Ti3Tc2Ag [P4/mmm] by r²SCAN → Ti 3d contribution to N(E_F) in states per eV per Ti atom 0.86, Tc 4d contribution to N(E_F) in states per eV per Tc atom 0.28, Ag 4d contribution to N(E_F) in states per eV per Ag atom 0.13
La6As2PTe3 [C2/m] by r2SCAN+rVV10 → elastic constant C11 150 GPa, elastic constant C12 21.9 GPa, elastic constant C13 28.2 GPa, elastic constant C22 114 GPa, elastic constant C23 64.1 GPa, elastic constant C33 108 GPa
YPd9Bi2 [P4/mmm] by r²SCAN → nearest-neighbour Pd–Pd distance 2.86 Å, nearest-neighbour Pd–Bi distance 2.88 Å, nearest-neighbour Y–Pd distance 2.90 Å
Hf5Mn4Rh [P4/mmm] by r²SCAN → calculated band gap 0.00 eV
Mn2NiN [P6_3/mmc] by r²SCAN → nearest-neighbour Mn–N distance 2.02 Å, nearest-neighbour Mn–Ni distance 2.53 Å
C17H14ClIO2S [P-1] by r2SCAN+rVV10 → ΔH_f -0.09 eV per atom
FeHfTaO6 [P4_2nm] by r2SCAN+U shifted to the HSE06 gap → threshold energy for direct absorption of 1 per micrometer 3.94 eV, calculated onset–gap separation (E_onset − E_gap) 0.31 eV, threshold energy for direct absorption of 10 per micrometer 4.24 eV, α_direct at λ = 589 nm 0.00 per μm, photovoltaic efficiency limit of a 0.5 μm film from direct optical transitions 0.1 %
MnIn2O5 [Pnma] by r2SCAN+U → elastic constant C44 84.9 GPa, elastic constant C55 87.7 GPa, elastic constant C66 90.7 GPa